According to PET-OMat-S (machine-learned potential), Co3Ni4Pd (P2/m) has a bulk modulus of 183 GPa.
At the PBEsol level, In5As2Sb3 (R-3m) shows a formation energy of -0.02 eV per atom.
According to EAM (force field), FePtNi4 (Cmmm) (+1.5% (100) biaxial strain) has an energy relative to the unstrained cell of 2.420 meV/atom and a mean in-plane stress, positive in tension of 2.168 GPa.
At the r²SCAN level, In3Al2P2N2As (Pm) shows a volume of 19.5 Å³ per atom.
At the HSE06 level, HfWNbC3 (P3m1) (cell parameters taken from TiWNbC3) shows a computed band gap of 0.00 eV.
According to LDA, Mn2MoN (R3m) (remark: doubtful: it includes the strain energy of another functional's geometry) has a formation energy of -0.31 eV per atom.
At the HSE06 level, MgCuGaTe3 (Cm) shows an elastic Debye temperature of 213.5 K.
According to r²SCAN, Mo2IrO6 (P-3m1) (at a pressure of 2.5 GPa) (remark: not the ground state) has a net magnetic moment of 0.44 μB per atom.
According to r²SCAN, In3Ga2P5 (P4/mmm) has a volume of 20.8 Å³ per atom.
According to N12, ZnGa2Se4 (Fd-3m) ([110] axis strained uniaxially by -3%) has a volume of 21.2 Å³ per atom.
At the rev-vdW-DF2 level, Hf2Ta2SSe7 (P3m1) shows a volume of 22.8 Å³ per atom.
According to PBEsol+U, ZnCuAl4O8 (F-43m) (at a pressure of 4 GPa) has a density of states within about 0.4 eV of the Fermi level of 0.207 states/eV per atom, a spin polarisation near the Fermi level of -95.56 % and a largest spin moment on one atom of 0.550 μB.
At the r²SCAN+rVV10 level, Ta5WMn4 (P4/mmm) (at 3 GPa) shows a density of states within about 0.2 eV of the Fermi level of 0.461 states/eV per atom.
At the r²SCAN+D3(BJ) level, Sc3SbSTe5 (R3m) shows a density of 5.287 g/cm³, a mean distance to the nearest neighbour of 2.831 Å, a lattice constant a of 4.100 Å and a lattice constant c of 59.96 Å.
At the GW (G₀W₀@r²SCAN) level, HHgOF (Pmn21) (on the lattice of HCdOF) shows a computed smallest direct gap of 1.773 eV.
At the r²SCAN level, CdHg2ZnTe4 (I-4) (biaxially strained by +1.6% in the (001) plane, cell otherwise fixed) shows an energy relative to the unstrained cell of 4.457 meV/atom and a mean in-plane stress, positive in tension of 1.357 GPa.
At the r²SCAN level, La2Rh2PdSn3 (Amm2) shows a formation energy of -0.84 eV per atom.
At the r²SCAN+D3(BJ) level, VMo3S7Se (Cm) ([001] axis strained uniaxially by -1%) shows a lattice constant a of 25.09 Å, a lattice constant b of 3.194 Å, a lattice constant c of 5.470 Å, a density of 4.983 g/cm³, a mean distance to the nearest neighbour of 2.381 Å and a shortest distance from Se to its first shell of neighbours of 2.512 Å.
According to HSE06, Ni5GaP (P4/mmm) has a computed band gap of 0.00 eV.
At the GFN1-xTB (tight binding) level, WRu8 (I4/mmm) shows a volume of 14.4 Å³ per atom.
At the r²SCAN level, Nb3Co8Pt (P3m1) shows a volume of 12.7 Å³ per atom.
According to PBEsol, PdFe (Pm-3m) (remark: not the ground state) has a volume of 13.6 Å³ per atom.
According to r²SCAN, BaPbAl4S8 (P422) (biaxially strained by +3% in the (100) plane, cell otherwise fixed) has an energy relative to the unstrained cell of 13.40 meV/atom and a mean in-plane stress, positive in tension of 2.807 GPa.
At the HSE06 level, Sn2Zn3Te2O3 (P1) shows a computed smallest direct gap of 1.407 eV.